DFT results

Sn₂CdMgO₆ [R3, No. 146], under uniaxial strain of +2% in the [11̄00] direction | DFT-PBEsol | hole mass (harmonic mean over directions): 2.182 m_e | energy relative to the unstrained cell: 2.805 meV/atom | uniaxial stress, positive in tension: 3.837 GPa
MoWV₂Te₈ [Pmm2, No. 25] | rev-vdW-DF2 | volume: 24.9 Å³ per atom
PdCoFe₂ [P4/mmm, No. 123] | PET-OMat-S (machine-learned potential) (remark: without LO-TO splitting) | highest zone-center phonon frequency: 262 cm⁻¹
NiPtCo₂Si₄ [Pm, No. 6], under uniaxial strain of -1.2% in the [010] direction | DFT-PBEsol | density of states within about 0.2 eV of the Fermi level: 0.270 states/eV per atom | energy relative to the unstrained cell: 0.585 meV/atom | uniaxial stress, positive in tension: -0.889 GPa
SnZr₃O₈ [I4̄2m, No. 121] | HSE06@PBE | computed smallest direct gap: 5.395 eV
Zn₃Ni₃Ge₂ [Pmm2, No. 25] | LDA+SOC | volume: 12.1 Å³ per atom
YGdN₂ [P6̄m2, No. 187], under 5 GPa pressure | AM05+U | net magnetic moment: 1.75 μB per atom
Mn₂K₂RbF₇ [I4/mmm, No. 139], (001) in-plane biaxial strain of +1.5% | PBE0 (remark: not the ground state) | net magnetic moment: 0.83 μB per atom
PtHfSi₂ [Pmn2₁, No. 31] | DFT-PBEsol | density of states within about 0.2 eV of the Fermi level: 0.289 states/eV per atom
SrCaS2 [P4/mmm] | rVV10 | hole mass (harmonic mean over directions): 0.508 m_e | shear modulus (Hill average): 36.85 GPa | Young's modulus (Hill average): 90.55 GPa | elastic constant C11: 102.0 GPa | elastic constant C12: 44.22 GPa
Sn₂HgMg₂S₅ [I4/mmm, No. 139] | SCAN (remark: doubtful) | density of states within about 0.2 eV of the Fermi level: 0.172 states/eV per atom
GeBi₃SbTe₇ [P3m1, No. 156], (0001) in-plane biaxial strain of +1.5% | HSE06@PBE (remark: doubtful: the step to a band edge, which was taken from another method's bands, may not hold here) | computed band gap: 0.44 eV